{"formula": "reaction cyclo[C(C)CCHC(CC)CHCH]* → CCHC(CC)CHCHCC* on Ru(0001) precovered with 9.8 O per nm²", "case": "periodic surface cell of 1.02 square nanometres", "xc": "rev-vdW-DF2", "remark": "this method missed its lab check on clean surfaces' barriers", "change in transition-state energy from the clean surface, with both energies relative to the gas [eV]": 3.74}
{"formula": "MoCl4* + Zn* → MoCl3* + ZnCl* over Mo(110) at an Zn precoverage of 14.3 per nm²", "case": "periodic surface cell of 1.12 square nanometres", "xc": "rev-vdW-DF2", "remark": "this method missed its lab check on clean surfaces' barriers; the clean surface's value is doubtful", "change in transition-state energy from the clean surface, with both energies relative to the gas [eV]": 4.20}
{"formula": "the reaction SiH* → H* + Si* on Rh(211) precovered with 20.6 Si per nm²", "case": "1.07 nm² cell", "xc": "r2SCAN+rVV10//rev-vdW-DF2", "remark": "the same calculation in rev-vdW-DF2 missed its lab check on clean surfaces' barriers; the layer has a lower arrangement that the search missed; the barrier may be too high, as the path starts above the reactants' lowest state; counts from the reactant's rearranged layer; the top may be too high, as its layer is in a higher form than the reactant's; a lower path, on which other bonds change too, may exist; the slab's lower magnetic state isn't used", "change in transition-state energy from the clean surface, with both energies relative to the gas [eV]": 3.57}